DFT results

formula & symmetry & case & theory & remark & result \\
\hline
Fe3AlSi2 & P4/mmm & - & HSE06 & doubtful: it includes the strain energy of another functional's geometry & formation enthalpy 0.0 eV per atom \\
MgIrRuCoC & Pmm2, no. 25 & 4:4 superlattice & HSE06 & - & mean density of states in a window of roughly ±0.4 eV centred on E$_{F}$ 0.341 states/eV per atom \\